Computed values

[PET-OMAD-S (machine-learned potential)] MgPb2S3 (P3m1, #156): lowest zone-center optical phonon frequency (negative if imaginary) = -40.50 cm-1